Relaxed structures from a DFT study of Hf on Si's site next to interstitial O in Si3N4 (P63/m)

They can include metastable forms and reference structures, such as a clean host or a free molecule. Learned potentials proposed many of the starting structures, and made any amorphous part.

A periodic cell (HfN96OSi71), relaxed in HSE06:
169
Lattice="0 -13.1593 0 11.3963 -6.5797 0 -3.7988 6.5797 11.6104" pbc="T T T"
Si 6.232 -7.692 0.611
N 8.615 -15.299 0.732
Si 5.382 -14.681 0.726
Si 10.03 -14.312 0.743
N 5.208 -12.959 0.721
N 1.364 -11.205 0.722
Si -0.221 -10.504 0.728
Si 7.386 -10.476 0.737
N -0.011 -8.791 0.717
N 7.596 -8.758 0.703
N 4.818 -8.733 0.707
Si 1.571 -8.112 0.708
Si 9.196 -8.089 0.721
N 1.413 -6.386 0.72
N 9.033 -6.366 0.716
N 5.169 -4.497 0.664
Si 3.566 -3.878 0.709
N 1.029 -2.184 0.713
N 3.785 -2.171 0.728
Si 2.41 -1.143 0.717
N 8.972 -11.182 0.754
N 6.348 -6.572 1.851
Si 3.943 -9.307 2.09
N 2.377 -8.612 2.146
Si 6.04 -4.927 2.086
N 10.377 -17.594 2.186
Si 7.831 -15.766 2.192
N 6.223 -15.118 2.181
N 2.381 -13.378 2.176
N 10.039 -13.371 2.184
Si 5.185 -12.025 2.173
Si 2.193 -11.663 2.17
Si 9.831 -11.659 2.183
N 3.793 -11.005 2.153
N 6.577 -10.997 2.185
N 10.063 -8.527 2.163
Si 1.396 -5.445 2.178
Si 8.946 -5.421 2.166
N 0.019 -4.396 2.174
N 2.801 -4.425 2.172
N 7.635 -4.304 2.182
Si 0.232 -2.685 2.165
N 8.625 -15.258 3.638
Si 5.386 -14.683 3.633
Si 10.058 -14.298 3.644
N 5.201 -12.962 3.631
N 8.992 -11.292 3.639
N 1.372 -11.201 3.619
Si 7.431 -10.563 3.633
Si -0.211 -10.496 3.625
N 7.721 -8.91 3.626
N 0.011 -8.787 3.634
N 4.629 -8.803 3.63
Si 1.61 -8.118 3.63
Si 9.227 -8.144 3.624
Hf 6.304 -7.464 3.628
O 4.281 -7.387 3.628
N 1.408 -6.395 3.63
N 8.86 -6.407 3.627
N 5.228 -4.635 3.63
Si 3.615 -3.946 3.629
N 1.034 -2.199 3.62
N 3.81 -2.221 3.626
Si 2.429 -1.179 3.615
Si 5.185 -12.025 5.088
Si 2.193 -11.662 5.067
N 3.794 -11.005 5.101
N 6.577 -10.997 5.082
N 2.378 -8.611 5.114
N -1.357 -6.793 5.107
Si 1.395 -5.445 5.081
Si 8.946 -5.42 5.089
Si -1.566 -5.081 5.094
N 0.018 -4.397 5.082
N 2.802 -4.426 5.085
N 7.635 -4.302 5.085
Si 0.231 -2.686 5.075
Si 7.831 -2.605 5.084
N 6.223 -1.959 5.085
N -1.334 -1.948 5.085
N 2.381 -0.219 5.052
N -1.02 2.147 5.065
Si 3.943 -9.307 5.169
Si 6.041 -4.927 5.175
N 6.347 -6.572 5.404
N 8.614 -15.295 6.547
N 5.21 -12.959 6.54
N 1.363 -11.2 6.512
N 8.971 -11.188 6.527
Si -0.221 -10.502 6.522
Si 7.386 -10.477 6.53
N 7.596 -8.759 6.55
Si 9.195 -8.089 6.527
N 1.412 -6.386 6.539
N 9.033 -6.366 6.539
Si 3.566 -3.88 6.548
N 1.029 -2.188 6.525
N 3.785 -2.172 6.521
Si 5.383 -1.522 6.54
Si 2.409 -1.146 6.505
N -0.01 -8.789 6.554
N 4.818 -8.733 6.553
Si 1.572 -8.111 6.552
Si -1.366 -7.73 6.554
Si 6.232 -7.692 6.645
N 5.17 -4.496 6.597
N 2.38 -0.191 7.938
Si 5.177 -12.002 7.983
N 3.798 -10.957 7.982
N 6.577 -10.978 7.981
Si 4.011 -9.242 8.012
N 2.423 -8.549 7.999
N -1.4 -6.774 7.995
Si 1.375 -5.43 7.986
Si -1.596 -5.055 7.983
Si 5.999 -5.039 8.023
N -0.005 -4.39 7.976
N 2.769 -4.401 7.994
N 7.597 -4.382 7.987
Si 0.207 -2.68 7.967
Si 7.807 -2.665 7.985
N -1.374 -1.971 7.976
N 6.225 -1.962 7.988
Si -2.421 1.157 7.986
Si 2.204 1.531 7.962
N -1.027 2.181 7.978
N 6.161 -6.764 8.088
Si 7.38 -10.479 9.434
N -0.005 -8.763 9.444
N 7.592 -8.766 9.445
Si 1.588 -8.095 9.446
Si -1.382 -7.725 9.439
N 1.407 -6.371 9.44
N -2.431 -4.601 9.431
Si 3.578 -3.897 9.445
N 1.017 -2.179 9.407
N 3.791 -2.183 9.414
Si -2.212 -1.518 9.424
Si 5.385 -1.515 9.433
Si 2.409 -1.148 9.368
N -2.389 0.205 9.433
N 5.203 0.209 9.43
N 1.368 1.994 9.402
Si -0.219 2.684 9.424
N -2.78 4.411 9.433
N 4.818 -8.757 9.464
Si 6.211 -7.728 9.496
N 5.164 -4.588 9.47
N 2.36 -0.186 10.778
Si 2.198 1.539 10.849
Si 5.177 -12.004 10.88
N 3.796 -10.965 10.892
N 6.573 -10.982 10.881
Si 4.005 -9.25 10.906
N 2.426 -8.542 10.892
N -1.415 -6.773 10.883
N 6.197 -6.77 10.925
Si 1.378 -5.422 10.888
Si -1.594 -5.052 10.88
Si 6.003 -5.049 10.91
N -0.002 -4.378 10.881
N 2.775 -4.396 10.898
N 7.596 -4.386 10.889
Si 0.212 -2.663 10.859
Si 7.809 -2.673 10.879
N -1.377 -1.974 10.872
N 6.226 -1.966 10.88
Si -2.423 1.15 10.884
N -1.029 2.18 10.874

A periodic cell (HfN96OSi71, charge -2), relaxed in HSE06:
169
Lattice="0 -13.1593 0 11.3963 -6.5797 0 -3.7988 6.5797 11.6104" pbc="T T T"
Si 10.038 -14.293 0.629
N 8.671 -15.385 0.71
N 5.206 -12.951 0.736
N 1.368 -11.181 0.735
N 8.981 -11.079 0.667
Si -0.22 -10.485 0.727
Si 7.374 -10.465 0.709
N 0.006 -8.771 0.682
N 4.804 -8.756 0.718
N 7.582 -8.759 0.707
Si 1.589 -8.09 0.727
Si 9.184 -8.12 0.706
Si 6.202 -7.738 0.716
N 1.424 -6.369 0.72
N 9.028 -6.402 0.7
N 5.163 -4.629 0.717
Si 3.587 -3.908 0.74
N 3.814 -2.197 0.713
N 1.027 -2.137 0.726
Si 5.403 -14.684 0.768
Si 2.449 -1.143 0.761
N 10.092 -13.179 1.883
Si 7.816 -15.988 2.132
N 6.31 -15.14 2.145
Si 9.869 -11.514 2.091
N 7.57 -4.515 2.078
N 10.381 -17.604 2.164
N 2.412 -13.349 2.187
Si 5.154 -11.972 2.175
Si 2.19 -11.645 2.194
N 6.586 -10.978 2.16
N 3.775 -10.945 2.164
Si 3.981 -9.238 2.173
N 10.012 -8.56 2.163
N 2.411 -8.524 2.182
N 6.162 -6.834 2.175
Si 8.991 -5.475 2.163
Si 1.393 -5.413 2.179
Si 5.971 -5.116 2.173
N 2.807 -4.436 2.176
N 0.061 -4.31 2.166
Si 0.239 -2.604 2.193
N 8.596 -15.785 3.627
Si 6.266 -14.214 3.627
Hf 9.622 -14.04 3.627
O 7.672 -13.405 3.627
N 5.149 -12.89 3.625
N 1.35 -11.203 3.636
N 9.077 -11.153 3.628
Si 7.422 -10.555 3.625
Si -0.242 -10.455 3.631
N -0.028 -8.782 3.627
N 4.8 -8.772 3.622
N 7.601 -8.819 3.622
Si 1.517 -8.103 3.629
Si 9.182 -8.131 3.627
Si 6.214 -7.785 3.616
N 1.364 -6.363 3.63
N 9.01 -6.408 3.627
N 5.167 -4.663 3.619
Si 3.615 -3.838 3.626
N 3.779 -2.213 3.634
N 0.98 -2.055 3.634
Si 2.516 -1.176 3.64
Si 5.153 -11.973 5.076
Si 2.189 -11.646 5.078
N 6.586 -10.98 5.09
N 3.774 -10.945 5.086
Si 3.979 -9.239 5.071
N 2.41 -8.524 5.076
N 6.161 -6.833 5.055
Si 8.991 -5.474 5.091
Si 1.392 -5.413 5.082
Si 5.971 -5.115 5.065
N 2.805 -4.436 5.077
N 0.061 -4.309 5.1
Si 7.816 -2.828 5.123
Si 0.24 -2.603 5.074
N -1.384 -1.98 5.091
N 6.309 -1.981 5.107
N 2.412 -0.19 5.095
N -1.015 2.135 5.097
Si -1.527 -4.934 5.165
N 7.569 -4.516 5.172
N -1.304 -6.6 5.371
N 8.672 -15.384 6.544
N 5.204 -12.952 6.514
N 1.367 -11.186 6.539
Si -0.219 -10.486 6.536
Si 7.375 -10.468 6.541
N 4.802 -8.761 6.524
N 7.581 -8.76 6.536
Si 1.588 -8.09 6.534
Si 9.184 -8.119 6.545
Si 6.199 -7.741 6.508
N 1.424 -6.368 6.542
N 5.162 -4.624 6.519
Si 3.585 -3.905 6.512
N 1.027 -2.133 6.544
Si 5.404 -1.525 6.485
Si 2.45 -1.14 6.526
N 8.983 -11.079 6.588
N 0.006 -8.771 6.572
Si -1.357 -7.713 6.625
N 9.029 -6.401 6.554
N 3.814 -2.195 6.556
N 6.18 -6.78 7.942
Si 5.176 -12.018 7.97
N 3.798 -10.974 7.975
N 6.575 -10.991 7.986
Si 4 -9.263 7.973
N 2.425 -8.549 7.989
Si 1.386 -5.425 7.985
Si 6.008 -5.054 7.958
Si -1.591 -5.048 8.014
N 0.006 -4.385 7.992
N 2.776 -4.395 7.977
N 7.603 -4.39 8
Si 0.222 -2.668 7.979
Si 7.824 -2.672 7.99
N -1.367 -1.976 7.994
N 6.24 -1.963 7.965
N 2.404 -0.199 7.99
Si -2.415 1.147 7.988
Si 2.205 1.52 7.98
N -1.015 2.167 7.995
N -1.431 -6.774 8.073
Si 7.383 -10.487 9.436
N 4.819 -8.766 9.411
N 7.593 -8.771 9.411
Si 1.597 -8.102 9.448
Si 6.209 -7.735 9.377
N 1.417 -6.377 9.437
N 5.171 -4.596 9.403
Si 3.585 -3.901 9.42
N 1.025 -2.172 9.435
N 3.804 -2.19 9.436
Si -2.209 -1.523 9.436
Si 5.4 -1.527 9.414
Si 2.427 -1.15 9.431
N -2.389 0.2 9.439
N 5.211 0.197 9.422
N 1.374 1.973 9.434
Si -0.212 2.676 9.441
N 0.003 -8.77 9.451
Si -1.378 -7.733 9.49
N -2.427 -4.597 9.461
N -2.773 4.398 9.453
N 6.16 -6.775 10.791
Si 5.181 -12.016 10.875
N 3.803 -10.97 10.859
N 6.579 -10.994 10.88
Si 4.022 -9.254 10.877
N 2.439 -8.543 10.897
N -1.394 -6.775 10.92
Si 1.379 -5.435 10.891
Si -1.592 -5.057 10.908
Si 6.004 -5.048 10.853
N 0.002 -4.389 10.883
N 2.777 -4.406 10.872
N 7.601 -4.39 10.888
Si 0.208 -2.677 10.879
Si 7.817 -2.674 10.9
N -1.371 -1.969 10.883
N 6.231 -1.977 10.868
N 2.387 -0.202 10.881
Si -2.413 1.154 10.889
Si 2.21 1.522 10.884
N -1.02 2.18 10.887

A periodic cell (HfN96OSi71), relaxed in DD-r2SCAN (24.8% exact exchange):
169
Lattice="0 -13.1054 0 11.3496 -6.5527 0 -3.7832 6.5527 11.5686" pbc="T T T"
Si 6.203 -7.666 0.608
N 8.576 -15.242 0.729
Si 5.359 -14.621 0.723
Si 9.986 -14.258 0.74
N 5.186 -12.906 0.718
N 1.36 -11.163 0.719
Si -0.217 -10.465 0.725
Si 7.357 -10.437 0.734
N -0.012 -8.758 0.714
N 4.794 -8.702 0.705
N 7.565 -8.726 0.7
Si 1.563 -8.079 0.705
Si 9.157 -8.056 0.718
N 1.407 -6.361 0.718
N 8.994 -6.341 0.713
N 5.15 -4.483 0.661
Si 3.554 -3.867 0.706
N 1.022 -2.179 0.711
N 3.769 -2.166 0.725
Si 2.398 -1.144 0.715
N 8.936 -11.141 0.751
N 6.318 -6.552 1.844
N 3.777 -10.962 2.145
Si 3.923 -9.27 2.083
N 2.364 -8.579 2.138
Si 6.016 -4.915 2.078
N 10.336 -17.524 2.178
Si 7.795 -15.704 2.184
N 6.195 -15.057 2.173
N 2.372 -13.329 2.168
N 9.996 -13.322 2.176
Si 5.164 -11.976 2.166
Si 2.185 -11.621 2.162
Si 9.791 -11.618 2.175
N 6.551 -10.954 2.176
N 10.02 -8.494 2.155
Si 1.391 -5.424 2.171
Si 8.911 -5.399 2.158
N 0.018 -4.381 2.166
N 2.792 -4.409 2.164
N 7.602 -4.29 2.173
Si 0.228 -2.677 2.157
N 8.586 -15.202 3.625
Si 5.362 -14.623 3.619
Si 10.014 -14.245 3.631
N 5.178 -12.909 3.617
N 1.368 -11.16 3.606
N 8.957 -11.249 3.625
Si -0.208 -10.456 3.612
Si 7.402 -10.523 3.62
N 7.691 -8.877 3.613
N 0.01 -8.754 3.621
N 4.606 -8.772 3.616
Si 1.601 -8.086 3.617
Si 9.189 -8.11 3.611
O 4.256 -7.355 3.614
Hf 6.275 -7.439 3.615
N 1.401 -6.37 3.616
N 8.823 -6.381 3.614
N 5.209 -4.621 3.617
Si 3.603 -3.934 3.615
N 1.028 -2.195 3.607
N 3.794 -2.216 3.612
Si 2.417 -1.18 3.602
Si 2.185 -11.62 5.048
N 2.371 -0.224 5.034
N -1.014 2.136 5.046
Si 5.164 -11.976 5.069
N 3.777 -10.962 5.082
N 6.552 -10.954 5.063
Si 3.923 -9.271 5.15
N 2.365 -8.578 5.095
N -1.353 -6.771 5.088
Si 1.391 -5.425 5.062
Si 8.911 -5.398 5.07
Si -1.559 -5.066 5.075
N 0.018 -4.382 5.063
N 2.792 -4.41 5.066
N 7.603 -4.289 5.068
Si 0.227 -2.678 5.056
Si 7.796 -2.597 5.066
N 6.195 -1.952 5.066
N -1.33 -1.942 5.067
Si 6.016 -4.914 5.156
N 6.317 -6.553 5.385
N 8.576 -15.237 6.523
N 5.187 -12.906 6.516
N 1.359 -11.158 6.489
N 8.936 -11.147 6.503
Si -0.218 -10.462 6.499
Si 7.358 -10.438 6.506
N -0.012 -8.756 6.53
N 4.795 -8.702 6.528
N 7.564 -8.727 6.526
Si 1.564 -8.078 6.528
Si 9.156 -8.056 6.504
Si -1.363 -7.703 6.529
N 1.406 -6.361 6.515
N 8.994 -6.341 6.514
Si 3.555 -3.868 6.524
N 1.022 -2.184 6.501
N 3.769 -2.167 6.498
Si 5.359 -1.516 6.516
Si 2.397 -1.147 6.482
Si 6.203 -7.666 6.621
N 5.151 -4.483 6.573
N -0.005 -4.376 7.947
Si 0.203 -2.672 7.938
N -1.371 -1.965 7.947
N 2.37 -0.196 7.909
Si 2.195 1.518 7.933
N -1.021 2.17 7.949
Si 5.157 -11.953 7.954
N 3.782 -10.916 7.953
N 6.551 -10.935 7.952
Si 3.991 -9.207 7.983
N 2.41 -8.516 7.97
N -1.395 -6.752 7.965
Si 1.37 -5.408 7.957
Si -1.589 -5.04 7.954
Si 5.975 -5.024 7.994
N 2.759 -4.385 7.965
N 7.565 -4.367 7.959
Si 7.772 -2.657 7.956
N 6.196 -1.955 7.958
Si -2.41 1.151 7.957
N 6.135 -6.742 8.058
Si 2.397 -1.149 9.335
Si 7.352 -10.44 9.4
N -0.005 -8.73 9.409
N 4.795 -8.725 9.429
N 7.56 -8.733 9.41
Si 1.579 -8.063 9.411
Si -1.379 -7.699 9.405
N 1.4 -6.346 9.406
N -2.42 -4.587 9.397
N 5.145 -4.573 9.436
Si 3.566 -3.884 9.41
N 1.01 -2.174 9.373
N 3.775 -2.178 9.38
Si -2.205 -1.513 9.39
Si 5.361 -1.509 9.398
N -2.381 0.203 9.399
N 5.181 0.207 9.396
N 1.363 1.981 9.368
Si -0.216 2.669 9.39
N -2.771 4.388 9.399
Si 6.184 -7.701 9.461
N 2.35 -0.191 10.739
Si 5.156 -11.956 10.84
N 6.548 -10.94 10.842
N -1.409 -6.751 10.844
Si 1.373 -5.4 10.848
Si -1.587 -5.037 10.84
N -0.003 -4.364 10.842
N 7.564 -4.371 10.85
Si 0.207 -2.655 10.819
Si 7.773 -2.665 10.84
N -1.375 -1.968 10.832
N 6.197 -1.96 10.841
Si -2.412 1.145 10.845
Si 2.189 1.527 10.81
N -1.024 2.169 10.835
N 3.78 -10.923 10.852
Si 3.985 -9.215 10.866
N 2.413 -8.509 10.852
N 6.171 -6.748 10.886
Si 5.979 -5.035 10.871
N 2.765 -4.38 10.858

A periodic cell (HfN96OSi71, charge -2), relaxed in DD-r2SCAN (24.8% exact exchange):
169
Lattice="0 -13.1054 0 11.3496 -6.5527 0 -3.7832 6.5527 11.5686" pbc="T T T"
Si 9.995 -14.235 0.629
N 8.633 -15.321 0.71
N 5.185 -12.894 0.735
N 1.365 -11.136 0.734
N 8.947 -11.035 0.667
Si -0.215 -10.442 0.727
Si 7.348 -10.423 0.708
N 0.006 -8.734 0.681
N 4.783 -8.721 0.717
N 7.552 -8.723 0.706
Si 1.582 -8.053 0.726
Si 9.146 -8.082 0.705
Si 6.176 -7.708 0.715
N 8.991 -6.372 0.699
N 1.418 -6.339 0.719
N 5.145 -4.61 0.716
Si 3.576 -3.891 0.739
N 3.799 -2.187 0.713
N 1.022 -2.129 0.724
Si 5.38 -14.62 0.769
Si 2.438 -1.139 0.759
N 10.051 -13.127 1.877
Si 7.781 -15.921 2.127
N 6.282 -15.074 2.141
Si 9.83 -11.469 2.086
N 7.54 -4.495 2.073
N 10.341 -17.53 2.158
N 2.403 -13.295 2.18
Si 5.134 -11.92 2.169
Si 2.183 -11.599 2.187
N 3.76 -10.898 2.158
N 6.562 -10.931 2.154
Si 3.963 -9.198 2.167
N 2.401 -8.487 2.175
N 9.969 -8.522 2.157
N 6.138 -6.807 2.168
Si 1.389 -5.387 2.173
Si 8.956 -5.45 2.157
Si 5.949 -5.097 2.167
N 2.798 -4.417 2.17
N 0.061 -4.291 2.16
Si 0.236 -2.592 2.187
N 8.556 -15.717 3.616
Si 6.24 -14.151 3.615
Hf 9.586 -13.984 3.616
O 7.64 -13.347 3.615
N 5.13 -12.834 3.614
N 1.348 -11.158 3.624
N 9.042 -11.108 3.616
Si 7.395 -10.511 3.614
Si -0.236 -10.414 3.62
N 7.571 -8.782 3.611
N -0.024 -8.748 3.616
N 4.779 -8.736 3.611
Si 1.512 -8.066 3.618
Si 9.145 -8.093 3.615
Si 6.188 -7.754 3.604
N 8.974 -6.378 3.616
N 1.357 -6.334 3.619
N 5.15 -4.643 3.608
Si 3.603 -3.824 3.615
N 3.758 -2.205 3.623
N 0.974 -2.046 3.622
Si 2.503 -1.171 3.628
N 6.137 -6.807 5.039
Si 5.948 -5.096 5.049
Si 5.133 -11.92 5.06
Si 2.182 -11.6 5.062
N 3.759 -10.899 5.07
N 6.562 -10.933 5.073
Si 3.961 -9.199 5.055
N 2.399 -8.487 5.06
Si 1.389 -5.387 5.065
Si 8.957 -5.449 5.075
Si -1.519 -4.916 5.148
N 2.797 -4.417 5.061
N 0.061 -4.29 5.083
Si 7.781 -2.816 5.105
Si 0.237 -2.59 5.057
N -1.38 -1.969 5.075
N 6.282 -1.969 5.089
N 2.403 -0.19 5.079
N -1.009 2.129 5.081
N 7.539 -4.496 5.155
N -1.298 -6.574 5.354
N 8.633 -15.32 6.521
N 5.183 -12.896 6.492
N 1.364 -11.141 6.517
Si -0.215 -10.442 6.514
Si 7.348 -10.425 6.518
N 4.781 -8.725 6.503
N 7.551 -8.724 6.514
Si 1.581 -8.053 6.513
Si 9.145 -8.082 6.523
Si 6.173 -7.711 6.487
N 8.992 -6.371 6.532
N 1.418 -6.339 6.521
N 5.144 -4.605 6.497
Si 3.574 -3.889 6.491
N 3.799 -2.185 6.533
N 1.021 -2.125 6.522
Si 5.381 -1.516 6.462
Si 2.439 -1.137 6.505
N 8.949 -11.035 6.566
N 0.007 -8.735 6.55
Si -1.353 -7.682 6.603
Si 5.157 -11.965 7.942
N 3.783 -10.928 7.948
Si 3.982 -9.223 7.946
N 6.155 -6.754 7.916
Si 5.985 -5.035 7.932
N 6.213 -1.953 7.937
N 6.55 -10.943 7.959
N 2.414 -8.512 7.962
N -1.425 -6.748 8.045
Si 1.383 -5.4 7.958
Si -1.583 -5.029 7.987
N 0.006 -4.366 7.965
N 2.767 -4.375 7.95
N 7.572 -4.371 7.973
Si 0.219 -2.656 7.952
Si 7.79 -2.66 7.962
N -1.363 -1.966 7.967
N 2.395 -0.199 7.963
Si -2.403 1.145 7.962
Si 2.198 1.512 7.953
N -1.009 2.16 7.967
Si 6.183 -7.704 9.345
Si 7.356 -10.443 9.404
N 0.004 -8.734 9.419
N 4.798 -8.73 9.379
N 7.562 -8.735 9.379
Si 1.59 -8.065 9.416
N 1.411 -6.347 9.405
N -2.414 -4.578 9.429
N 5.153 -4.578 9.371
Si 3.574 -3.885 9.388
N 1.019 -2.163 9.402
N 3.789 -2.18 9.403
Si -2.201 -1.513 9.404
Si 5.378 -1.517 9.382
Si 2.416 -1.146 9.399
N -2.379 0.203 9.407
N 5.19 0.2 9.389
N 1.371 1.964 9.402
Si -0.207 2.665 9.409
N -2.763 4.38 9.42
Si -1.374 -7.702 9.457
Si 5.162 -11.963 10.837
N 3.788 -10.925 10.822
N 6.554 -10.946 10.842
Si 4.003 -9.214 10.84
N 6.136 -6.749 10.754
Si 5.981 -5.029 10.816
N 0.002 -4.37 10.846
N 2.768 -4.385 10.835
Si 0.205 -2.664 10.842
N -1.367 -1.958 10.846
N 6.204 -1.967 10.831
N 2.378 -0.203 10.844
Si 2.203 1.514 10.846
N -1.013 2.173 10.849
N 2.427 -8.506 10.86
N -1.388 -6.749 10.882
Si 1.376 -5.409 10.853
Si -1.583 -5.038 10.87
N 7.57 -4.371 10.85
Si 7.783 -2.661 10.862
Si -2.401 1.153 10.852

A periodic cell (HfN96OSi71), relaxed in r2SCAN:
169
Lattice="0 -13.173 0 11.4081 -6.5865 0 -3.8027 6.5865 11.6245" pbc="T T T"
Si 6.236 -7.706 0.614
N 8.621 -15.319 0.733
Si 5.386 -14.696 0.727
Si 10.037 -14.331 0.743
N 5.213 -12.973 0.722
N 1.366 -11.221 0.723
Si -0.218 -10.518 0.728
Si 7.395 -10.491 0.738
N -0.012 -8.803 0.718
N 7.604 -8.772 0.704
N 4.819 -8.745 0.708
Si 1.571 -8.121 0.709
Si 9.205 -8.098 0.722
N 1.415 -6.394 0.721
N 9.042 -6.374 0.717
N 5.176 -4.509 0.665
Si 3.573 -3.887 0.71
N 1.027 -2.19 0.714
N 3.788 -2.177 0.729
Si 2.41 -1.15 0.718
N 8.982 -11.199 0.754
N 6.354 -6.586 1.855
Si 3.943 -9.318 2.092
N 2.377 -8.623 2.149
Si 6.048 -4.941 2.089
N 10.39 -17.614 2.188
Si 7.835 -15.785 2.194
N 6.227 -15.135 2.184
N 2.383 -13.398 2.179
N 10.047 -13.39 2.186
Si 5.191 -12.037 2.176
Si 2.195 -11.681 2.173
Si 9.84 -11.677 2.186
N 3.796 -11.019 2.155
N 6.584 -11.01 2.187
N 10.071 -8.538 2.166
Si 1.398 -5.452 2.181
Si 8.958 -5.427 2.168
N 0.018 -4.404 2.177
N 2.806 -4.433 2.175
N 7.642 -4.312 2.184
Si 0.228 -2.69 2.168
N 8.63 -15.279 3.642
Si 5.39 -14.698 3.637
Si 10.065 -14.318 3.648
N 5.205 -12.976 3.635
N 9.001 -11.306 3.643
N 1.375 -11.218 3.623
Si 7.439 -10.575 3.637
Si -0.209 -10.51 3.63
N 7.726 -8.92 3.63
N 0.009 -8.799 3.638
N 4.637 -8.825 3.634
Si 9.234 -8.151 3.629
Si 1.609 -8.127 3.634
Hf 6.305 -7.477 3.632
O 4.279 -7.384 3.632
N 1.409 -6.403 3.634
N 8.872 -6.413 3.631
N 5.233 -4.646 3.634
Si 3.62 -3.954 3.633
N 1.033 -2.205 3.624
N 3.814 -2.227 3.63
Si 2.429 -1.186 3.619
Si 5.191 -12.038 5.094
Si 2.195 -11.68 5.073
N 3.796 -11.019 5.107
N 6.585 -11.01 5.088
N 2.378 -8.622 5.12
N -1.361 -6.805 5.112
Si 1.398 -5.452 5.086
Si 8.958 -5.426 5.095
Si -1.568 -5.092 5.1
N 0.017 -4.405 5.087
N 2.806 -4.434 5.091
N 7.642 -4.311 5.092
Si 0.227 -2.692 5.08
Si 7.836 -2.611 5.09
N -1.338 -1.952 5.091
N 6.227 -1.962 5.091
N 2.382 -0.224 5.059
N -1.019 2.147 5.071
Si 3.943 -9.318 5.175
Si 6.048 -4.941 5.18
N 6.353 -6.587 5.409
N 5.214 -12.973 6.547
N 1.365 -11.216 6.52
N 8.981 -11.205 6.534
Si -0.219 -10.516 6.53
Si 7.396 -10.492 6.538
Si 9.203 -8.098 6.535
N 1.414 -6.394 6.547
N 9.042 -6.374 6.546
N 1.027 -2.194 6.532
N 3.788 -2.179 6.529
Si 5.387 -1.524 6.547
Si 2.409 -1.153 6.513
N 8.62 -15.315 6.554
N -0.011 -8.801 6.561
N 7.603 -8.772 6.557
N 4.819 -8.746 6.56
Si 1.572 -8.12 6.56
Si -1.37 -7.743 6.561
N 5.177 -4.509 6.604
Si 3.573 -3.889 6.556
Si 6.236 -7.706 6.65
N 2.382 -0.197 7.948
Si 5.184 -12.015 7.992
N 3.801 -10.972 7.992
N 6.585 -10.992 7.99
Si 4.011 -9.254 8.022
N 2.423 -8.56 8.008
N -1.402 -6.787 8.004
Si 1.378 -5.436 7.995
Si -1.597 -5.066 7.993
Si 6.005 -5.051 8.032
N -0.005 -4.398 7.986
N 2.774 -4.409 8.003
N 7.604 -4.389 7.997
Si 0.204 -2.685 7.976
Si 7.812 -2.67 7.994
N -1.378 -1.975 7.986
N 6.229 -1.965 7.997
Si -2.422 1.156 7.995
Si 2.206 1.526 7.972
N -1.026 2.18 7.988
N 6.167 -6.777 8.096
Si 7.39 -10.494 9.446
N -2.433 -4.611 9.442
N 1.015 -2.185 9.418
N 3.794 -2.189 9.426
Si -2.216 -1.52 9.436
Si 5.389 -1.517 9.444
Si 2.409 -1.155 9.381
N -2.392 0.204 9.444
N 5.208 0.208 9.442
N 1.37 1.991 9.413
Si -0.217 2.683 9.435
N -2.786 4.412 9.444
N -0.005 -8.776 9.455
N 4.819 -8.769 9.474
N 7.599 -8.778 9.456
Si 1.588 -8.104 9.457
Si -1.386 -7.738 9.45
Si 6.215 -7.741 9.506
N 1.408 -6.379 9.451
N 5.171 -4.598 9.481
Si 3.584 -3.905 9.456
N 2.362 -0.192 10.793
Si 5.183 -12.017 10.893
N 3.799 -10.98 10.905
N 6.581 -10.996 10.894
Si 4.006 -9.262 10.919
N 2.426 -8.552 10.905
N -1.417 -6.786 10.896
N 6.202 -6.783 10.938
Si 1.38 -5.428 10.901
Si -1.596 -5.063 10.893
Si 6.009 -5.061 10.923
N -0.003 -4.386 10.894
N 2.779 -4.403 10.91
N 7.603 -4.394 10.902
Si 0.208 -2.669 10.872
Si 7.813 -2.678 10.892
N -1.382 -1.978 10.885
N 6.23 -1.97 10.893
Si -2.424 1.15 10.897
Si 2.201 1.534 10.862
N -1.029 2.179 10.887
